bare Rh(111) surface, surface Rh atom (bonded to 9 Rh, and to Cl of the adsorbate; 0.1 Å above the adsorbate-free surface's top heavy atom; one of 4 alike) beside intact adsorbed Si2Cl6, surface coverage 1.01 nm⁻² by r2SCAN+rVV10 (remark: at best metastable, as a reacted form is lower) -> shortest Rh–Rh bond length 2.67 Å, length of the longest rhodium–rhodium bond 2.73 Å, surface–adsorbate Rh–Cl bond length 2.51 Å